Computed values

LAK on r2SCAN geometries run on amorphous InGaZnO4, Ga atom (bonded to 4 O; 2.75 Å from the defect) at interstitial H (charge -1; as a hydroxyl; nearest metals In at 2.6 Å, Zn at 2.6 Å, Ga at 2.7 Å, Ga at 2.8 Å and In at 3.0 Å) (remark: such values missed their lab check; a learned potential made the glass; metals trap two of the electrons, and in HSE06 such forms are almost never as stable as charge +1; includes a lasting rearrangement of the glass) finished: quadrupole coupling C_Q of ⁷¹Ga = 13.0 MHz
HSE06 on r2SCAN geometries run on amorphous-phase Ga2O3, Ga atom (bonded to 4 O; 2.25 Å from the defect) at interstitial H (charge -1; as H on metal; nearest metals Ga at 1.5 Å, Ga at 2.3 Å, Ga at 3.0 Å, Ga at 3.4 Å and Ga at 3.5 Å) (remark: such values missed their lab check; a learned potential made the glass; usually not the lowest form at this charge; includes a lasting rearrangement of the glass) finished: quadrupole coupling C_Q of ⁷¹Ga = 17.6 MHz
r²SCAN run on amorphous phase of In-Ga-Zn-O with 1:3:2 cation stoichiometry, Ga atom (bonded to 4 O at 1.86 to 1.89 Å), no defects, quench #7 (remark: such values missed their lab check; a learned potential made the glass) finished: quadrupole coupling C_Q of ⁷¹Ga = -11.8 MHz, field-gradient asymmetry η = 0.74
r²SCAN run on amorphous In-Ga-O with In:Ga = 3:1, Ga atom (bonded to 5 O; to 4 O without the defect; 3.59 Å from the defect) at an O vacancy holding one H (charge -1; as H on metal; the missing O was bonded to 2 In and 1 Ga; nearest metals In at 2.0 Å, In at 2.0 Å, In at 3.4 Å, In at 3.4 Å and In at 3.5 Å) (remark: such values missed their lab check; a learned potential made the glass; metals trap two of the electrons, and in HSE06 such forms are almost never as stable as charge +1) finished: quadrupole coupling C_Q of ⁷¹Ga = -5.4 MHz, field-gradient asymmetry η = 0.60
HSE06 on r2SCAN geometries run on amorphous phase of In-Ga-Zn-O with 2:2:1 cation stoichiometry, Ga atom (bonded to 5 O at 1.86 to 2.06 Å) (the 2nd highest in coupling of 3 such), no defects, quench #5 (remark: such values missed their lab check; a learned potential made the glass) finished: quadrupole coupling C_Q of ⁷¹Ga = -12.9 MHz
LAK on r2SCAN geometries run on amorphous In-Ga-O with In:Ga = 1:5, Ga atom (bonded to 4 O; 3.37 Å from the defect) at interstitial H (charge -1; as a hydroxyl; nearest metals Ga at 2.5 Å, Ga at 2.5 Å, Ga at 2.7 Å, Ga at 3.0 Å and Ga at 3.1 Å) (remark: such values missed their lab check; a learned potential made the glass; metals trap two of the electrons, and in HSE06 such forms are almost never as stable as charge +1; includes a lasting rearrangement of the glass) finished: quadrupole coupling C_Q of ⁷¹Ga = -14.1 MHz
r²SCAN run on amorphous phase of In-Ga-Zn-O with 1:4:1 cation stoichiometry, Ga atom (bonded to 6 O at 1.92 to 2.05 Å), no defects, quench #2 (remark: such values missed their lab check; a learned potential made the glass) finished: quadrupole coupling C_Q of ⁷¹Ga = 10.6 MHz, field-gradient asymmetry η = 0.60